DFT results

Formula; Space group; Case; Method; Remark; Electron band mass [m_e]; observed
tetragonal CaTiO3 perovskite; -; -; GGA-PBEsol; doubtful; 0.75; -
Ba3HfTi2O9; Amm2; biaxially strained by -2.25% in the (010) plane, cell otherwise fixed; GGA-PBEsol; -; 1.35; -
MgPbP2; I-42d; +2.4% axial strain in the [001] direction; GAM; -; 0.09; -
RbAlS2; Immm; -; GGA-PBEsol; -; 0.32; -
C6F4I2; P21/c; biaxially strained by -1% in the (001) plane; rVV10; -; 0.63; -
MgZn3Se4; P-43m; -; mBEEF; -; 0.16; -
ScB4P5; I-4; -; MVS; -; 0.57; -
Ac2O3; P-3m1; biaxially strained by -3% in the (0001) plane; HSE; -; 0.31; -
SrCaMgH6; P3m1; -; HSEsol; doubtful; 0.42; -
CdS; R3m; +1.5% axial strain in the [1-100] direction; r²SCAN; -; 0.15; unstrained CdS (phase not stated): electron mass 0.2 m_e (isotropic)
BaSbAsO6; P-31m; -; r²SCAN; -; 0.57; -
BaSrBi4O12; C2/m; -0.8% biaxial strain in the (001) plane; mBJ; -; 0.64; -
NaAs3O4Br2; Amm2; -; HSE; -; 0.43; -
MgZn5Se2Te4; P3m1; -; SCAN; -; 0.13; -
C4H12F4O2Se2Sn2; P-1; -2.4% axial strain in the [100] direction; r2SCAN+D3(BJ); -; 1.40; -
Ba3SrO4; Amm2; -; r²SCAN; -; 0.46; -